DFT results

crystal; space group; system; functional; remark; result
gas-phase dissociative ionization e⁻ + Fe(CO)3(CNMe) → Fe(CO)2(CNMe)⁺ + CO + 2 e⁻; -; CNMe: methyl isocyanide; PBE0-D3(BJ)//ωB97X-D3(BJ); "not checked against measurements; a ground state's spin is unsure"; 0 K thermochemical limit for the reaction 7.54 eV
o-Hf0.5Zr0.5O2 (Pca2₁, polar); -; zero pressure, one Hf16Zr16O64 SQS; r2SCAN+rVV10; not checked against measurements; mean high-frequency relative permittivity 4.90
AlF2I adsorbed on Al/Co-terminated CoAl(110); -; -; r2SCAN+rVV10//rev-vdW-DF2; "the same calculation in rev-vdW-DF2 missed its lab check on binding energies; a pose with a barely broken bond is lower; some starts fell apart, so it may be short-lived; the slab's lower magnetic state isn't used"; "ΔG of adsorption at 200 °C and a pressure of 10 Pa, harmonic adsorbate model -0.71 eV; ΔG of adsorption at 300 °C and a pressure of 10 Pa, harmonic adsorbate model -0.43 eV; ΔG of adsorption at 400 °C and a pressure of 10 Pa, harmonic adsorbate model -0.16 eV"
bare Cu(111); -; "N atom (in C3H11AlN; bonded to 3 C and Al) of reacted AlH3(NMe3) (split into C3H11AlN (on Cu) and H (on Cu)), coverage 1.14 per nm²"; PBEsol ΔSCF on r2SCAN+rVV10 geometries; "not checked against measurements; other products may be lower; the hole is probably overscreened in this small cell"; core-level N 1s binding-energy shift (relative to N bonded to 3 C and Al in gaseous AlH3(NMe3), after adding the adsorbate-free surface's work function) -0.33 eV
AlN; P63mc; ordered alloy with In on 1 of 8 Al sites, wurtzite structure, neutral Al7InN8 cell of symmetry P3m1; PBEsol; -; "mean a-axis lattice parameter in terms of the host cell 3.164 Å; average lattice constant ⟨c⟩ in terms of the host cell 5.086 Å"
InGaZnO4 in a low-density amorphous state at 4.75 g/cm³; -; "O atom (bonded to 1 Ga and 2 Zn; 3.77 Å from the defect) at an O vacancy (charge 0; the missing O was bonded to 3 In; nearest metals In at 1.7 Å, In at 1.9 Å, In at 2.0 Å, Zn at 3.1 Å and Zn at 3.4 Å)"; r2SCAN; "such values missed their lab check; a learned potential made the glass; the sign means little, as η is near 1"; "electric quadrupole coupling constant C_Q of the O-17 nucleus 4.50 MHz; asymmetry parameter η of the electric field gradient tensor 0.93"
the reaction SiCl3F* → SiCl3* + F* on Ni/Si-terminated NiSi(111); -; -; rev-vdW-DF2; "this method missed its lab check; the path may rise further; only an estimate, as no saddle converged"; "barrier height from the adsorbed reactant to the transition state 1.02 eV; energy of the activated complex relative to the reactant in the gas phase 0.63 eV"
SiCl3CH3* dissociation into CH3* and SiCl3* on Ru(0001); -; -; r2SCAN+rVV10//rev-vdW-DF2; not checked against measurements; ΔE_rxn (species adsorbed separately) -1.58 eV